First-principles data

arsenic(III) selenide (As₂Se₃) (C2/m) | r2SCAN+D4 | energy of a vacancy of Se in a face: 0.97 eV
thorium(IV) selenide (ThSe₂) (P-3m1), element: Se | r2SCAN+rVV10 | energy of a vacancy of Se in a face: 4.84 eV
Ga₂AlSe₃ (P-31m), element: Se | r2SCAN+rVV10 | energy of a vacancy of Se in a face: 3.43 eV
CaY₂HfSe₆ (Fdd2) | r2SCAN+rVV10 | energy of a vacancy of Se in a face: 3.92 eV
1T-hafnium(IV) selenide (P-3m1), element: Se | r2SCAN+D4 | energy of a vacancy of Se in a face: 4.00 eV